Simulation summary

Formula; Symmetry; System; Method; Remark; Result; measured
RbBiO2; R-3m; -; PBEsol; -; reciprocal of the direction-averaged inverse hole effective mass 1.888 m0; -
AlGa2InO6; R3, #146; under uniaxial strain of -0.75% in the [1-100] direction; PBE+D3(BJ); doubtful; reciprocal of the direction-averaged inverse hole effective mass 1.652 m0; -
Sc2AlBN4; Pm; -; PBE; doubtful: the gap is so narrow that the bands may be inverted; reciprocal of the direction-averaged inverse hole effective mass 1.938 m0; -
Al3Ga3NP5; Pmm2, #25; -; LDA; -; reciprocal of the direction-averaged inverse hole effective mass 0.298 m0; -
CaO2; I4/mmm; -; LDA; doubtful; reciprocal of the direction-averaged inverse hole effective mass 1.806 m0; -
Nb3TaN4; Pmm2, #25; under uniaxial strain of -1.5% in the [010] direction; SCAN; doubtful; reciprocal of the direction-averaged inverse hole effective mass 0.171 m0; -
CdSbS3; C2/m, #12; -; PBE+D3(BJ); -; reciprocal of the direction-averaged inverse hole effective mass 0.597 m0; -
NbNO; I41md; at 8 GPa; GLLB-SC; -; reciprocal of the direction-averaged inverse hole effective mass 0.646 m0; -
Lu2MgO4; I4/mmm, #139; -; PBE; -; reciprocal of the direction-averaged inverse hole effective mass 1.314 m0; -
AlYN2; P4/mmm, #123; -; LDA; -; reciprocal of the direction-averaged inverse hole effective mass 0.249 m0; -
AlB2N3; Fmm2, #42; -; vdW-DF-cx; doubtful; reciprocal of the direction-averaged inverse hole effective mass 1.054 m0; -
SnSi2O6; C222, #21; biaxial ε∥ = +1.5%, (100) plane; PBE; -; "reciprocal of the direction-averaged inverse hole effective mass 2.076 m0; strain energy 2.431 meV per atom; mean in-plane stress σ∥ (positive = tensile) 1.757 GPa"; -
beta-Si3N4; P63/m; -2.25% biaxial strain in the (10-10) plane, other dimensions held; GFN1-xTB (tight binding); -; "reciprocal of the direction-averaged inverse hole effective mass 1.677 m0; strain energy 17.27 meV per atom; mean in-plane stress σ∥ (positive = tensile) -11.37 GPa"; -
GeCSi2O8; C2, #5; -; PBE; -; reciprocal of the direction-averaged inverse hole effective mass 2.753 m0; -
Hf2ZrTiO8; C222; -; PBE; doubtful; reciprocal of the direction-averaged inverse hole effective mass 1.968 m0; -
Zn3CdMg2Te6; P3m1, #156; -; PBEsol; -; reciprocal of the direction-averaged inverse hole effective mass 0.301 m0; -
WSSe; Cm; +1.6% biaxial strain in the (100) plane, other dimensions held; LDA; -; reciprocal of the direction-averaged inverse hole effective mass 0.675 m0; -
VTaSc2O8; I-4, #82; biaxial ε∥ = -1.5%, (001) plane; r²SCAN; doubtful; "reciprocal of the direction-averaged inverse hole effective mass 2.256 m0; strain energy 6.469 meV per atom"; -
Zr2O3S; Pmm2, #25; +2% biaxial strain in (001), no Poisson relaxation; PBE; doubtful; reciprocal of the direction-averaged inverse hole effective mass 1.312 m0; -
CdGa2O4; R3m; +4.5% shear strain between [1-100] and [0001]; PBEsol; doubtful; reciprocal of the direction-averaged inverse hole effective mass 2.148 m0; -
CaZn3O4; Amm2; -; LDA; doubtful; reciprocal of the direction-averaged inverse hole effective mass 0.770 m0; -
SnGeTi2O8; P3, #143; under 1.5 GPa pressure; LDA; -; reciprocal of the direction-averaged inverse hole effective mass 2.829 m0; -
InBiSb4Se6Te3; -; sheet, +4.8% biaxial strain in its plane; r2SCAN+D4; -; reciprocal of the direction-averaged inverse hole effective mass 0.944 m0; -
HgCd4S5; P63mc, #186; -; PBE+D3; -; reciprocal of the direction-averaged inverse hole effective mass 0.374 m0; -
InCu2ScO4; C2/m, #12; -; GLLB-SC; doubtful; reciprocal of the direction-averaged inverse hole effective mass 3.339 m0; -
6H-ZnS; P63mc; -; PBE; -; reciprocal of the direction-averaged inverse hole effective mass 0.398 m0; ZnS (phase not stated): hole mass 0.57 m_e (weighted average)
PbSe; -; sheet, +1% uniaxial strain in its plane, at right angles to a shortest lattice vector, other dimensions held; r²SCAN; -; "reciprocal of the direction-averaged inverse hole effective mass 0.150 m0; strain energy 0.646 meV per atom; in-plane uniaxial stress (+ tensile, − compressive) 0.486 N/m"; -
AlGaInSb3; Pmm2, #25; -; PBEsol; doubtful: the gap is so narrow that the bands may be inverted; reciprocal of the direction-averaged inverse hole effective mass 0.050 m0; -
Zn2STe; P3m1, #156; biaxial ε∥ = -0.75%, (11-20) plane; PBE+D3(BJ); -; "reciprocal of the direction-averaged inverse hole effective mass 0.254 m0; strain energy 0.979 meV per atom; mean in-plane stress σ∥ (positive = tensile) -0.817 GPa"; -
YIn2N3; P-3m1; -; LDA; doubtful; reciprocal of the direction-averaged inverse hole effective mass 0.639 m0; -
silicon(IV) oxide; C2/c, #15; biaxial ε∥ = +1.6%, (010) plane; PBEsol; doubtful; reciprocal of the direction-averaged inverse hole effective mass 2.330 m0; -
SnCdSiGeO7; P1, #1; +2.4% [010] uniaxial strain, lateral dimensions fixed; r²SCAN; doubtful; reciprocal of the direction-averaged inverse hole effective mass 2.677 m0; -